Simulation summary

monoclinic HfO2 (P21/c), complex of magnesium at the hafnium position and an interstitial copper atom, charge +2, spin 1/2, about C1 symmetry, nucleus: Hf with 7 O at 2.03 to 2.26 Å, 2.12 Å from the atom with the most spin
functional: DFT-HSE06
remark: hardly checked against measurements for such a metal; the isotropic part lacks core polarization
isotropic hyperfine coupling constant of ¹⁷⁷Hf: -20.8 MHz
dipolar ¹⁷⁷Hf hyperfine coupling constant T (A∥ = a_iso + 2T): -0.67 MHz